Calculated properties

Crystal & System & Functional & Remark & Spin-up specific resistance [fΩ m²] & RA of the spin-down channel alone [fΩ m²] \\
\hline
substitutional Co on the Ru site at the Σ5(210)[001] symmetric tilt grain boundary of CsCl-type RuAl & 2.51 solutes per nm² of boundary & r²SCAN + Landauer transport & this method missed its lab check on pure metals' clean boundaries; the functionals differ widely on the added resistance; what a magnetic solute adds depends strongly on the functional; may not be converged; its magnetic state is unsure & 4.61 & 4.04 \\
Mn substituting for Al at the Σ5 (310)[001] symmetric tilt grain boundary in θ-CuAl2 & 1.1 solutes per nm² of boundary & r²SCAN + Landauer transport & this method missed its lab check on pure metals' clean boundaries; may include another fault beside the boundary; what a magnetic solute adds depends strongly on the functional; may not be converged & 1.14 & 1.15 \\